First-principles data

rock-salt ZnO doped with 8.33 at.% Mn (cation basis) (fully relaxed Zn44Mn4O48 supercell, one special quasi-random structure) was studied in r²SCAN+rVV10, where its CN_eff(Zn) equals 6.0, its average bond length of Zn equals 2.130 Å, its CN_eff(Mn) equals 6.0, its average bond length of Mn equals 2.175 Å, its CN_eff(O) equals 6.0 and its average bond length of O equals 2.133 Å.

Experiment gives Co (Fm-3m) a mean surface energy of 1.95 J/m² (solid at melting point). The (3-1-20) surface of Co in P63/mmc (unreconstructed, terrace ending in a close pair of planes, vicinal to (10-10), second lowest-energy edge termination in PBEsol, whose least coordinated atom is Co with 5 neighbours) was studied in RPBE on rescaled PBEsol geometries (remark: not checked against measurements), where its E_surf equals 2.43 J/m².

Within optB88-vdW//rev-vdW-DF2, the reaction Al(N(CH3)2)Cl* → Al(N(CH3)2)* + Cl* on Al-terminated NiAl(100) (remark: this method puts whole depositions too far uphill) is found to have a reaction energy with each species adsorbed separately of 0.01 eV.

a single Ru adatom on uncoated InP(110) (adsorbate–surface reactions permitted) was studied in HSE06+D3(BJ)//r²SCAN+rVV10 (remark: the same calculation in r2SCAN+rVV10 missed its lab check; it reacts with the surface, and a lower structure may well be missing), where its adatom adsorption energy vs. free atom, sign chosen so that positive means bound equals 4.35 eV.

Within PBEsol ΔSCF on r²SCAN+rVV10 geometries, a C atom (in C3H9NOZr; bonded to 3 H and C) of the adsorbed product of the step (O)2Zr(NEtMe)2* + H2O → (O)2Zr(NEtMe)(OH)* + HNEtMe (earlier: Zr(NEtMe)4 binds at O-H and loses NEtMe as HNEtMe, then the grafted group loses NEtMe as HNEtMe to another O-H) on hydroxylated m-ZrO2(-111) at a bridging OH coverage of 4.5 nm⁻² (coverage = 0.75/nm2) (remark: its lab check passed, but had no case like this; the product may have lower forms) is found to have a C 1s core ionization energy (relative to the vacuum level of the surface with no adsorbate, calibrated using one experimental peak) of 289.48 eV.

An O atom (neighbours Ga at 1.82 Å (which has 4 O), Ga at 1.87 Å (4 O), Ga at 2.19 Å (5 O); 2.62 Å from the defect) at an O vacancy (charge +2; the missing O was bonded to 2 Ga and 1 Zn; nearest metals Ga at 1.6 Å, Ga at 2.4 Å, Zn at 2.7 Å, Ga at 3.0 Å and Ga at 3.5 Å) in amorphous indium gallium zinc oxide with an atomic ratio of In:Ga:Zn = 1:4:1 (broadened by 1 eV, energy scale aligned to the experimental peak of ZnO) was studied in LAK with a full core hole on r²SCAN geometries (remark: such values missed their lab check; a learned potential made the glass; includes a lasting rearrangement of the glass), where its O K-edge onset energy (σ = 0.25 Mb) equals 532.24 eV, its O K-edge absorption centroid position in the 528–548 eV window equals 538.55 eV, its photon energy of the 1st of 3 absorption maxima at the oxygen K edge equals 533.8 eV, its absorption peak position E_peak at the O K edge (peak 2 of 3) equals 535.7 eV and its energy of the 3rd of 3 absorption maxima at the oxygen K edge equals 539.9 eV.

wz-ZnO alloyed with S at an anion fraction of 8.33% (Zn48O44S4 supercell, zero stress) was studied in r²SCAN+rVV10 (remark: not checked against measurements), where its c-axis longitudinal speed of sound under open-circuit conditions equals 6.48 km/s.

Within ωB97M-V//ωB97X-D3(BJ), the reactant complex of the gas-phase protolysis Sb(N(CH3)2)3 + CH3OH → Sb(N(CH3)2)2(CH3O) + HN(CH3)2 (singlet) (remark: not checked against measurements) is found to have a H(298 K) − ΣH(free reactants, 298 K) of -26.7 kJ/mol.

an O vacancy decorated with NH near the interface of amorphous HfO2 on amorphous In2O3 (within non-crystalline In2O3, 0.6 Å from interface no. 1) was studied in r2SCAN (remark: one site in one model; the glass itself may hold the carrier; the passivant doesn't stay bonded at the defect; the defect moves or rebonds away from this site; includes a wider rearrangement of the stack; the same calculation in HSE06 missed its lab check), where its thermodynamic charge-state transition energy (+6/+5) measured from the valence band top of amorphous In2O3 equals 0.35 eV and its thermodynamic charge-state transition energy (+5/+2) measured from the valence band top of amorphous In2O3 equals 0.69 eV.

Within r²SCAN ΔSCF on r²SCAN+rVV10 geometries, a surface Ti atom (bonded to 5 N, and to Al of the adsorbate; 0.1 Å below the adsorbate-free surface's top heavy atom) beside the adsorbed product of the step AlEt3 → AlEt2* + Et* on bare TiN(100) (coverage 0.86 per nm²) (remark: its lab check passed, but had no case like this; its calibration, in a metal, may not carry over; the product may have lower forms) is found to have a Ti 2p3/2 core-level binding energy relative to EF (calibrated against one experimental peak) of 454.63 eV.

hexagonal BN in P6_3/mmc, no. 194 (layered hexagonal polymorph, sheared along [1-100] on (0001) planes, other stresses relaxed) was studied in rev-vdW-DF2, where its true shear stress at a shear strain of 9.2% equals 0.32 GPa, its true shear stress at a shear strain of 9.6% equals 0.31 GPa and its true shear stress at a shear strain of 10.5% equals 0.27 GPa.

Within r²SCAN ΔSCF on r²SCAN+rVV10 geometries, a surface Y atom (bonded to 5 O, and to O of the adsorbate; 1.5 Å below the adsorbate-free surface's top heavy atom; one of 2 alike) beside reacted hexafluoroacetylacetone (enol) (split into C5HF6O2 (on Y) and H (on O)) on hydroxylated bixbyite Y2O3(111), with 3.1 bridging OH per nm² (coverage 0.52 per nm²) (remark: its lab check passed, but had no case like this; its calibration, in a metal, may not carry over; other products may be lower; less sure for a transition metal in a compound) is found to have an Y 3d5/2 core ionization energy (relative to the vacuum level of the surface with no adsorbate, calibrated using one experimental peak) of 160.25 eV.

Interstitial F in CoSi2 in Fm-3m (most stable site, F next to 2 Si, host Co displaced off the lattice sites, F taken from F2 gas) was studied in r2SCAN (remark: not checked against measurements), where its heat of solution without zero-point correction equals -0.72 eV and its E_sol (with ZPE) equals -0.71 eV.

An F atom (bonded to Si of the surface; one of 3 alike) of reacted NF3 (split into N (on N) and 3 × F (on Si)) on bare β-Si3N4(0001) (coverage 0.67 per nm²) was studied in PBEsol ΔSCF on r²SCAN+rVV10 geometries (remark: its lab check passed, but had no case like this; the surface is metastable, as it has a lower form; other products may be lower), where its F 1s core ionization energy (relative to the vacuum level of the surface with no adsorbate, calibrated using one experimental peak) equals 691.50 eV.

An O atom (bonded to 1 Ga and 2 Zn at 1.79 to 1.96 Å) (the lower in coupling of 2 such) in amorphous GaZnO_x (Ga/Zn = 1/2) (pristine structure from quench run 6) was studied in r²SCAN with semicore states (remark: such values missed their lab check; a learned potential made the glass), where its ¹⁷O QCC (C_Q) equals 4.87 MHz.

Within r²SCAN with semicore states, an In atom (bonded to 6 O at 2.05 to 2.59 Å) in amorphous InGaO_x (In/Ga = 1/1) (pristine structure from quench run 5) (remark: such values missed their lab check, which had only other elements; a learned potential made the glass; the sign means little, as η is near 1) is found to have an indium-115 quadrupolar coupling C_Q of 86 MHz.

Within optB86b-vdW on r²SCAN geometries, an indium dopant on a titanium site in cubic TiC in Fm-3m, no. 225 (chemical potentials bounded by the elemental phases or spontaneous vacancy formation, competing compounds not considered) (remark: not checked against measurements) is found to have a heat of solution of bulk indium at the Ti-rich limit of 5.99 eV and a heat of solution of bulk indium at the C-rich limit of 5.12 eV.

An O atom (bonded to 1 Ga and 2 Zn; 2.86 Å from the defect) at an O vacancy holding one H (charge +1; as H on metal; the missing O was bonded to 2 In and 2 Zn; nearest metals Zn at 2.0 Å, In at 2.1 Å, In at 2.4 Å, Zn at 2.5 Å and Zn at 3.5 Å) in amorphous indium gallium zinc oxide with an atomic ratio of In:Ga:Zn = 2:1:3 was studied in r2SCAN (remark: not checked against measurements; a learned potential made the glass; without the cell's charged background, about 0.2 eV higher per unit of positive charge; with the core hole its sign may differ), where its initial-state chemical shift of the O 1s binding energy from its mean in the defect-free film equals 0.48 eV and its initial-state O 1s core-level shift (CLS) from the same atom's binding energy in the pristine structure equals 0.09 eV.

The band of the bend of OH bonded to Hf and Mo (the higher in wavenumber of 2 such; one mode per cell) at the reacting site after the step O-MoF5* + H2O → O-MoF4(OH)* + HF (earlier: MoF6 binds at O-H and loses F as HF) on hydroxylated (-111)-oriented monoclinic HfO2 surface with 2.3 × 10¹⁴ terminal and 2.3 × 10¹⁴ bridging OH per cm² (slab model with a cell area of 1.3 nm²) was studied in PBEsol (remark: not checked against measurements; other bonds also changed, which the equation doesn't show; the product may have lower forms), where its infrared band strength per cell for out-of-plane polarisation equals 29 km/mol.

Within r²SCAN+rVV10, the reaction B-O + H2 → B-H + H-O of one molecule with one B-O bond in borosilicate glass with a 4:15 molar ratio of boron to silicon (model composition Si30B8O72) (one representative bond, r = 1.36 Å, attacked atom B (neighbors O ×3), leaving atom O (neighbors B ×1, Si ×1, bond angle 125°)) (remark: barely checked against measurements; the glass is a bond-switching model; probably about 0.2 eV too low, to judge by coupled cluster on molecules; the attacked bond doesn't fully break) is found to have a ΔE‡ (relative to the separated gas molecule and glass) of 2.05 eV and a barrier height from the molecule's lowest-energy configuration adjacent to the bond of 2.16 eV.

a 4-layer stack of GaSe in AbbA BccB CaaC BccB stacking (sites lettered from the bottom, anions in capitals) was studied in rev-vdW-DF2 (remark: not checked against measurements; sensitive to the choice of valence shells), where its binding energy per pair of adjacent layers equals 15.65 meV/Å².

Within HSE06, a platinum dopant on an aluminum site in wurtzite AlN in P6_3mc, no. 186 (charge +1, spin 1, about C3v symmetry, nucleus: Pt with 4 N at 2.03 to 2.05 Å, part of the defect and with the most spin) is found to have a net spin within the atom's Voronoi cell of 0.900 electrons, a net s-electron spin within the atom's projector augmented-wave sphere of -0.003 electrons, a p-orbital spin population in the atom's PAW sphere of 0.039 electrons and a Nd↑ − Nd↓ in the atom's PAW sphere of 0.731 electrons.

Within r2SCAN, a potassium dopant on a zinc site in cubic MgZn7Se8 in F-43m, no. 216 (ordered-alloy cell, site 4b, Se coordination number 4, mean interatomic distance to these Se atoms 2.47 Å) is found to have a potassium Bader net charge at a total defect charge of -1 of 0.76 e.

Within optB86b-vdW on r²SCAN geometries, interstitial platinum (Pt_i) diffusion in hexagonal TaB2 in P6/mmm, no. 191 (remark: not checked against measurements) is found to have an Em in the (001) plane of 4.42 eV, an Em (3D), upper bound of 4.99 eV, a solution energy at the highest saddle point, relative to bulk Pt of 10.83 eV, a true interstitial energy above the ground-state configuration on a host lattice site of 4.81 eV and an interstitial migration energy Em along a path that never takes a substitutional site of 0.08 eV.